r2SCAN + T-matrix and Boltzmann transport predicts that an indium-on-aluminum substitution in alpha-Al2O3 (isotropic average, with 1e20 neutral defects per cm³) (remark: this method missed its lab check) has a lattice thermal conductivity at 300 K (with only the defect's mass change) of 30.4 W/(m K) and a lattice thermal conductivity at 300 K (with only the defect's force-constant change) of 35.8 W/(m K). PBEsol (partly with r2SCAN force constants) + T-matrix and Boltzmann transport predicts that a substitutional indium impurity in Ge (q = -1, defect density 1×10²⁰ cm⁻³, without phonon-carrier scattering) (remark: the same calculation in r2SCAN missed its lab check on dopants that give free carriers; the host's gap nearly or wholly closes in this functional) has a lattice thermal conductivity at 300 K (with only the defect's mass change) of 45.3 W/(m K) and a lattice thermal conductivity at 300 K (with only the defect's force-constant change) of 40.3 W/(m K). HSE06 (partly with r2SCAN force constants) + T-matrix and Boltzmann transport gives an arsenic-on-silicon substitution in beta-Si3N4 (defects of charge +1 at 1×10²⁰ cm⁻³, no scattering by free electrons or holes, mean over crystal directions) (remark: the same calculation in r2SCAN missed its lab check on dopants that give free carriers; this method makes the pure crystal's conductivity far too high) a lattice thermal conductivity at 300 K (with only the defect's mass change) of 120 W/(m K). r2SCAN + T-matrix and Boltzmann transport gives Er on Si's site in 3C-SiC (space group F-43m) (charge -1, no free-carrier scattering, 1e20 defects/cm³) (remark: this method missed its lab check on dopants that give free carriers; the defect's scattering is probably a little low) a lattice thermal conductivity at 300 K (free paths limited by boundaries to 20 nm) of 30.3 W/(m K), a lattice thermal conductivity at 300 K (free paths limited by boundaries to 100 nm) of 65.5 W/(m K) and a lattice thermal conductivity at 300 K (free paths limited by boundaries to 1000 nm) of 98.1 W/(m K). r2SCAN + T-matrix and Boltzmann transport predicts that a substitutional vanadium impurity in diamond (C) (charge state q = 0, spin S = 1/2) (remark: this method missed its lab check; leaves out scattering by the defect's spin or reorientation; rough, as its electronic state depends on the k-points) has a lattice thermal conductivity at 300 K (1e17 defects/cm³) of 2310 W/(m K), a lattice thermal conductivity at 300 K (1e18 defects/cm³) of 2140 W/(m K), a lattice thermal conductivity at 300 K (1e19 defects/cm³) of 1420 W/(m K) and a lattice thermal conductivity at 300 K (1e20 defects/cm³) of 489 W/(m K). PBEsol (partly with r2SCAN force constants) + T-matrix and Boltzmann transport predicts that a hydrogen-on-phosphorus substitution in InP (1×10²⁰ cm⁻³ defects in the +2 charge state, H displaced from the lattice site on relaxation, without phonon–carrier scattering) (remark: the same calculation in r2SCAN missed its lab check on dopants that give free carriers; the defect's scattering is probably a little low) has a lattice thermal conductivity at 300 K (free paths limited by boundaries to 20 nm) of 2.97 W/(m K), a lattice thermal conductivity at 300 K (free paths limited by boundaries to 100 nm) of 4.97 W/(m K) and a lattice thermal conductivity at 300 K (free paths limited by boundaries to 1000 nm) of 7.42 W/(m K). r2SCAN + T-matrix and Boltzmann transport predicts that Sb on Ga's site in ZnInGaO4 (space group R3m) (ordered model, neutral, 1e20 defects/cm³, averaged over directions) (remark: this method missed its lab check; the real, disordered material conducts heat much less well; rough, as an atom is too loosely held to be harmonic) has a lattice thermal conductivity at 300 K (with only the defect's mass change) of 23.8 W/(m K) and a lattice thermal conductivity at 300 K (with only the defect's force-constant change) of 14.7 W/(m K). HSE06 (partly with r2SCAN force constants) + T-matrix and Boltzmann transport predicts that a molybdenum-on-aluminum substitution in zinc-blende AlP (net charge: +1, unpaired electrons: 2, free-carrier scattering omitted) (remark: the same calculation in r2SCAN missed its lab check on dopants that give free carriers; the defect's scattering is probably a little low; leaves out scattering by the defect's spin or reorientation) has a lattice thermal conductivity at 300 K (1e17 defects/cm³) of 105 W/(m K), a lattice thermal conductivity at 300 K (1e18 defects/cm³) of 102 W/(m K), a lattice thermal conductivity at 300 K (1e19 defects/cm³) of 86.3 W/(m K), a lattice thermal conductivity at 300 K (1e20 defects/cm³) of 47.6 W/(m K) and a lattice thermal conductivity at 300 K (1e21 defects/cm³) of 16.7 W/(m K).